Calculated properties

ordered InAs0.5Sb0.5 in #31 | DFT-PBE | crystal density: 5.369 g/cm³ | mean nearest-neighbor separation: 2.728 angstrom
Ga2AlAs3 in Cm | DFT-PBEsol | crystal density: 4.706 g/cm³ | mean nearest-neighbor separation: 2.461 angstrom | unit-cell edge length a: 6.967 angstrom | b-axis length: 12.07 angstrom | c lattice constant: 6.966 angstrom | β (conventional cell): 109.5 deg